Simulation summary

compound; symmetry; method; remark; result
Mg4AuGa; I422, no. 97; vdW-DF3-opt1; -; density of states within about 0.2 eV of the Fermi level 0.356 states/eV per atom
Tl3InP2Bi2; C2, no. 5; r2SCAN+rVV10+SOC; -; density of states within about 0.2 eV of the Fermi level 0.083 states/eV per atom
MoCu3; Pm-3m; DFT-PBEsol; not the ground state; "density of states within about 0.2 eV of the Fermi level 1.803 states/eV per atom; mean Fermi velocity 1.665 10⁵ m/s; spin polarisation near the Fermi level -42.42 %; largest spin moment on one atom 0.780 μB"
CrC; Cmcm; DFT-r2SCAN; -; "density of states within about 0.2 eV of the Fermi level 0.540 states/eV per atom; mean Fermi velocity 3.876 10⁵ m/s"
AgCu2Al3; P-3m1, no. 164; DFT-r2SCAN; -; "density of states within about 0.2 eV of the Fermi level 0.321 states/eV per atom; Drude plasma energy (mean over directions) 6.749 eV; Drude plasma energy (in the basal plane) 6.701 eV; Drude plasma energy (along c) 6.844 eV; resistivity times mean free path, ρλ (mean over directions) 10.21 10⁻¹⁶ Ω m²; resistivity times mean free path, ρλ (in the basal plane) 10.35 10⁻¹⁶ Ω m²"
dicalcium cuprate; Immm, no. 71; DFT-r2SCAN; -; density of states within about 0.2 eV of the Fermi level 0.115 states/eV per atom
Y4MgAg; P4/mmm; DFT-r2SCAN; -; "density of states within about 0.2 eV of the Fermi level 1.584 states/eV per atom; Drude plasma energy (mean over directions) 2.646 eV; Drude plasma energy (in the basal plane) 2.856 eV; Drude plasma energy (along c) 2.167 eV; resistivity times mean free path, ρλ (mean over directions) 16.29 10⁻¹⁶ Ω m²; resistivity times mean free path, ρλ (in the basal plane) 14.38 10⁻¹⁶ Ω m²"
Sc2ZrPt3; Immm, no. 71; DFT-HSE06; -; density of states within about 0.2 eV of the Fermi level 0.381 states/eV per atom